Task: estimate the r2SCAN result for a CuInP2S6-type monolayer of CuBiP2Se6 (relaxed from a polar start, dipole pointing up) (remark: the same calculation in r2SCAN+rVV10 missed its lab check).
Answer: height of the mobile cation above the layer's middle 1.329 angstrom